Simulation summary

We ran rev-vdW-DF2 on cyclo[C(CH2CO)CHCHCHCH] adsorbed on Ir(100) and found that its shortest bond from adsorbate O to surface Ir is 2.24 Å, its shortest bond from adsorbate C to surface Ir is 1.97 Å, its O-C bond length within the adsorbate is 1.26 Å and its longest C-C bond length within the adsorbate is 1.53 Å.